Calculated properties

We ran RPBE on r2SCAN geometries on Cr migration by the interstitial mechanism in Ti (P63/mmc) (remark: not checked against measurements; a lower path may be missing; activation energies built on it missed their lab check) and found that its migration barrier Em (∥ [001]) is 0.10 eV. We ran RPBE on r2SCAN geometries on Pd migration by the vacancy mechanism in RuSi (Pm-3m) (on Si's site, paired with a vacancy of Si) (remark: not checked against measurements; activation energies built on it missed their lab check) and found that its activation energy for migration in three dimensions is 2.76 eV and its E_saddle,max (solute hops) − E_min (solute–vacancy pair) is 2.76 eV.